DFT results

At the LAK on r2SCAN geometries level, an O atom (bonded to 1 In and 2 Ga at 1.83 to 2.10 Å) (the higher in coupling of 2 such) in reduced-density amorphous InGaZnO4 (ρ = 4.75 g cm⁻³) (defect-free, melt-quenched sample 6) (remark: such values missed their lab check; a learned potential made the glass) shows a quadrupole coupling C_Q of ¹⁷O of 4.96 MHz.